compound & space group & system & method & remark & surface formation energy [J m-2] \\
\hline
Ti3Rh2Pd intermetallic & P4/mmm & (110)-oriented surface, slab thickness = 4.1 Å & r2SCAN+SOC & doubtful: it includes the strain energy of another functional's geometry & 1.90 \\
NpRu2Si2 (neptunium ruthenium silicide) & I4/mmm & (100)-oriented surface, slab thickness = 8.2 Å & LDA & - & 2.43 \\
TlGeI3 & Pnma & (010)-oriented surface, slab thickness = 6.5 Å & HSE06 & - & 0.10 \\
Pd2Al intermetallic & I4/mmm & (100)-oriented surface, slab thickness = 13.2 Å & HSE06 & doubtful: it includes the strain energy of another functional's geometry & 1.96 \\
Pd7SnP2 & Fmmm & (110) surface, 5.9 Å film & BEEF-vdW & doubtful: it includes the strain energy of another functional's geometry & 1.07 \\
Ti6In2O (titanium indium oxide) & P-3m1 & (10-10)-oriented surface, slab thickness = 20.3 Å & LDA & doubtful: it includes the strain energy of another functional's geometry & 1.94 \\
CaGa4 intermetallic & I4/mmm & (100)-oriented surface, slab thickness = 6.5 Å & BEEF-vdW & doubtful: it includes the strain energy of another functional's geometry & 0.57 \\
TaRu5Si4 (tantalum ruthenium silicide) & P4/mmm & (110)-oriented surface, slab thickness = 4.1 Å & PBEsol & - & 2.33 \\
LaY2ScIn4 intermetallic & R-3m & (11-20)-oriented surface, slab thickness = 13.1 Å & vdW-DF3-opt1 & doubtful: it includes the strain energy of another functional's geometry & 1.03 \\
RhIrLa2B2N2 & P-4m2 & (001)-oriented surface, slab thickness = 22.5 Å & r2SCAN+SOC & doubtful: it includes the strain energy of another functional's geometry & 1.03 \\
ZrWMoN2 (zirconium tungsten molybdenum nitride) & Cc & (010)-oriented surface, slab thickness = 5.2 Å & PET-MAD-S 1.6 (machine-learned potential) & - & 2.47 \\
V4Mo intermetallic & R-3m & (0001)-oriented surface, slab thickness = 8.7 Å & PBEsol & - & 3.22 \\
Ni3Te2Se4 & C2/m & (110) surface, 10.8 Å film & SOGGA & doubtful: it includes the strain energy of another functional's geometry & 0.91 \\
Ti3FeIr2 intermetallic & P4/mmm & (101)-oriented surface, slab thickness = 5.6 Å & r²SCAN & - & 2.61 \\
CaMgGa3 intermetallic & I-4m2 & (100)-oriented surface, slab thickness = 4.2 Å & MACE-MPA-0 (machine-learned potential) & - & 0.71 \\
MgYPdAu intermetallic & F-43m & (110)-oriented surface, slab thickness = 11.9 Å & r²SCAN & - & 1.05 \\
CsReF6 (cesium rhenium fluoride) & R-3 & (11-20)-oriented surface, slab thickness = 8.0 Å & PBEsol & - & 0.07 \\
HfN (hafnium nitride) & P6_3/mmc & (10-10)-oriented surface, slab thickness = 8.1 Å & SevenNet-0 (machine-learned potential) & - & 1.95 \\
TiNb2CN2 & I4/mmm & (110) surface, 4.3 Å film & PBEsol & - & 1.56 \\
ScZrTe (scandium zirconium telluride) & P4/nmm & (001)-oriented surface, slab thickness = 7.9 Å & PET-OMat-S (machine-learned potential) & - & 0.72 \\
Ba2ThS6 (barium thorium sulfide) & P4_2/nmc & (100)-oriented surface, slab thickness = 5.5 Å & r2SCAN+SOC & doubtful: it includes the strain energy of another functional's geometry & 0.47 \\
Y3PtAu2In3 intermetallic & P-62m & (10-10)-oriented surface, slab thickness = 6.6 Å & MACE-MPA-0 (machine-learned potential) & - & 1.07 \\
WCo5Al4 & P4/mmm & (101) surface, 10.9 Å film & r²SCAN & - & 3.15 \\
Cd5SSe4 & I-4 & (100)-oriented surface, slab thickness = 14.3 Å & r²SCAN & - & 0.67 \\
CoPt2 & I41/amd & (110) surface, 6.7 Å film & PET-OMat-S (machine-learned potential) & - & 2.17 \\
ScZrSi (scandium zirconium silicide) & P4/nmm & (100)-oriented surface, slab thickness = 4.0 Å & r²SCAN & - & 1.54 \\
L21 GaNi2Nb & - & (110)-oriented surface, slab thickness = 4.2 Å & MACE-MPA-0 (machine-learned potential) & - & 1.71 \\
SrN (strontium nitride) & C2/m & (001)-oriented surface, slab thickness = 6.6 Å & HSE06 & doubtful: it includes the strain energy of another functional's geometry & 0.51 \\
BaYPt2P2 & P-3m1 & (11-20) surface, 8.2 Å film & r²SCAN & - & 1.15 \\
SrIrNiSb2 (strontium iridium nickel antimonide) & P4/nmm & (100)-oriented surface, slab thickness = 13.6 Å & r²SCAN & - & 0.78 \\
A-Gd2O3 & - & (0001)-oriented surface, slab thickness = 17.5 Å & PBEsol & - & 0.86 \\
MgNiSi (magnesium nickel silicide) & Pnma & (010)-oriented surface, slab thickness = 5.9 Å & MACE-MPA-0 (machine-learned potential) & - & 1.27 \\